DFT results

formula, space group, method, result
La2CCl2, R-3m, r2SCAN+rVV10, ρ_calc 4.60 g/cm^3; ΔE vs. competing phases 158 meV atom⁻¹; E_coh per atom 5.44 eV/atom
Zn₁₁La₃, "Immm, No. 71", DFT (PBE), ρ_calc 6.81 g/cm^3; ΔE vs. competing phases 8 meV atom⁻¹; E_coh per atom 2.11 eV/atom; total density of states (TDOS) at EF 0.57 per eV per atom
iron(II) telluride (FeTe), "Cmme, No. 67", r2SCAN+rVV10, bulk modulus B0 24 GPa
SnMnO₄, "P2/c, No. 13", the learned potential PET-OMATPES, MLIP energy of the lowest competing structure found relative to the crystal (both relaxed with the same MLIP) 2 meV atom⁻¹
gamma-lithium iron(III) oxide, -, PBE+U, V/N 9.3 Å³/atom
C5H2N2Cl6, C2, r2SCAN+D4, net magnetization 0.00 μ_B/atom
γ-lithium thiophosphate, -, DD-r2SCANH, calculated band gap 4.90 eV
MoNaRbO₄, "Pna2₁, No. 33", r2SCANh, calculated band gap 5.94 eV
orthorhombic Ba2SiO4, Pnma, r2SCAN meta-GGA, net magnetization 0.00 μ_B/atom
VFeLiO₄F, "P-1, No. 2", r2SCAN+U, largest local moment 4.01 μ_B; magnetization 0.00 T; energy gain of the FM state over the most stable alternative spin configuration -44 meV per magnetic atom
manganese dihydride (MnH₂), "P4₂/mnm, No. 136", r2SCAN meta-GGA, net magnetization 1.11 μ_B/atom
CeTl, P4/mmm, r2SCAN meta-GGA, formation energy -0.43 eV/atom